Simulation summary

Calculations on Ca incorporated on the Al sublattice (Ca_{Al}) in luzonite-type Ga₃AlAs₄ (ordered structure, atoms exchanged with the bulk elements) with DFT-HSE06 (remark: not converged with the cell's size; not checked against measurements) yield an E_f(q = 0, E_F = E_VBM) of 1.53 eV.

With DFT-HSE06, we obtain for Si incorporated on the O sublattice (Si_{O}) in bixbyite Sc₂O₃ (Δμ_i = 0 for all elements, relative to the elemental phases) (remark: an unsure finite-size correction; not checked against measurements) an E_f(q = +6, E_F = E_VBM) of -10.63 eV.